r-BN in R3m, -3% uniaxial strain along [11-20]
functional: rev-vdW-DF2
frequency of the lowest Γ-point optical mode (negative values denote imaginary frequencies): 734.3 1/cm

NiSi2 in Fm-3m, +2% uniaxial strain along [110]
functional: HSE06
frequency of the lowest Γ-point optical mode (negative values denote imaginary frequencies): 303.2 1/cm

Zr3NiAuCuAl3 in P-6
functional: EAM (force field)
frequency of the lowest Γ-point optical mode (negative values denote imaginary frequencies): 69.63 1/cm

NaCaP in P4/nmm
functional: PBEsol
frequency of the lowest Γ-point optical mode (negative values denote imaginary frequencies): 125.9 1/cm
one-third of the trace of the high-frequency dielectric tensor: 8.378
mean κ_lat (T = 300 K): 4.723 W/(m·K)
phonon thermal conductivity κ_ph in the plane normal to c at room temperature: 4.611 W/(m·K)
c-axis component of the lattice thermal conductivity tensor at room temperature: 4.950 W/(m·K)
mean κ_lat of the monoisotopic crystal at room temperature: 4.763 W/(m·K)

Si3C in P-3m1, +3% uniaxial strain along [11-20]
functional: HSE06
frequency of the lowest Γ-point optical mode (negative values denote imaginary frequencies): 76.96 1/cm

LaFeGe3 in I4mm
functional: r2SCAN
frequency of the lowest Γ-point optical mode (negative values denote imaginary frequencies): 99.05 1/cm

B3As2Sb in I-4m2
functional: r2SCAN
frequency of the lowest Γ-point optical mode (negative values denote imaginary frequencies): 139.3 1/cm
mean κ_lat (T = 300 K): 310.0 W/(m·K)
phonon thermal conductivity κ_ph in the plane normal to c at room temperature: 379.4 W/(m·K)
mean κ_lat of the monoisotopic crystal at room temperature: 389.1 W/(m·K)

MgZn5Te6 in P3m1, -0.8% biaxial strain in the (10-10) plane
functional: r2SCAN
frequency of the lowest Γ-point optical mode (negative values denote imaginary frequencies): 23.63 1/cm
one-third of the trace of the high-frequency dielectric tensor: 7.260
static refractive index n(0) averaged over directions: 2.695